Computed values

At the r2SCAN+rVV10 level, C12H11Cl2N5O2 (space group P-1) shows an average QTAIM atomic volume of C of 8.8 Å3, an average QTAIM atomic volume of H of 5.8 Å3, an average QTAIM atomic volume of O of 15.4 Å3, an average QTAIM atomic volume of N of 13.8 Å3 and an average QTAIM atomic volume of Cl of 28.9 Å3.